Crystal  Symmetry  Theory  Remark  Result
Ca₂CrRhO₆  P2₁/c  r²SCAN+U  -  EFG tensor eigenvalue Vzz for Ca -2.16 ×10²¹ V/m²; ηQ(Ca) 0.50; modulus of the calcium nuclear quadrupole coupling e²Qq/h 2.14 MHz; highest-frequency Ca NQR line 0.446 MHz; EFG tensor eigenvalue Vzz for Cr 3.21 ×10²¹ V/m²; ηQ(Cr) 0.54
RbIF₈  P4/nmm  HSE06  -  calculated direct gap Eg^dir 3.99 eV; calculated electronic band gap Eg with SOC included 3.98 eV; calculated minimum vertical band gap in the presence of SOC 4.00 eV
BaYNiS₃  Cmcm  r2SCAN  -  bulk elastic modulus 58 GPa
SnGe2F8  C2/m  r²SCAN+rVV10  elastically unstable  stiffness coefficient c11 48.7 GPa; stiffness coefficient c12 2.6 GPa; stiffness coefficient c13 15.2 GPa; stiffness coefficient c22 121 GPa; stiffness coefficient c23 14.3 GPa; stiffness coefficient c33 32.3 GPa